Simulation summary

* NbMoN (P4/nmm): MACE-MPA-0 (machine-learned potential) heat of formation -0.7 eV per atom
* SrScAu2Ga2 (P-3m1): r2SCAN heat of formation -0.8 eV per atom
* Be4IrIn (F-43m): r2SCAN heat of formation -0.3 eV per atom
* MgZnCd2Te4 (Pm): LDA heat of formation -0.5 eV per atom
* BaAlP2O8 (P-3m1): SCAN+rVV10 heat of formation -2.9 eV per atom
* Cd4ZnS2Te3 (R3m): r²SCAN+rVV10 heat of formation -0.6 eV per atom
* BeAg2PbS4 (I-4): rSCAN (remark: doubtful: it includes the strain energy of another functional's geometry) heat of formation -0.4 eV per atom
* VMoNbS6 (Cm): r2SCAN (remark: doubtful: it includes the strain energy of another functional's geometry) heat of formation -1.1 eV per atom
* Ag2NiO2 (R-3m): HSE06 (remark: doubtful: it relaxed to a cell whose proportions differ from the given one's by over 8%) heat of formation -0.5 eV per atom
* HfRuCoP2 (I-4m2): PBEsol heat of formation -0.9 eV per atom
* ScRhCu2 (I4/mmm): MS2 heat of formation -0.4 eV per atom
* KGeP (P3m1): RPA@r²SCAN heat of formation -0.3 eV per atom
* Hf2Zr3MoN6 (P-62m): HSE06 heat of formation -1.5 eV per atom
* Sc2PAs (R-3m): r²SCAN-L heat of formation -1.6 eV per atom
* Pb3S2Se (C2/c): r2SCAN heat of formation -0.7 eV per atom
* fluorite-type NiSi2: HSE06 heat of formation -0.4 eV per atom; vs measured: formation enthalpy -87 kJ/mol
* TiNbAu (P4/nmm): PBEsol heat of formation -0.3 eV per atom
* Li4SSe (R-3m): PET-OMAD-S+D3(BJ) (machine-learned potential) heat of formation -1.4 eV per atom
* MnCoNi2Te8 (C2/m): BEEF-vdW (remark: not the ground state) heat of formation -0.2 eV per atom
* Sr2EuCaMg2 (I4/mmm): HSE06 (remark: not the ground state) heat of formation 0.0 eV per atom
* PbF3 (Fm-3m): rSCAN (remark: doubtful: it includes the strain energy of another functional's geometry) heat of formation -2.3 eV per atom
* Ba2Ga4Te3Se5 (Pm): BEEF-vdW heat of formation -1.0 eV per atom
* SiGe5N8 (Cc): r2SCAN (remark: doubtful) heat of formation -0.3 eV per atom
* Zr4AlGe (I422): SCAN+rVV10 heat of formation -0.6 eV per atom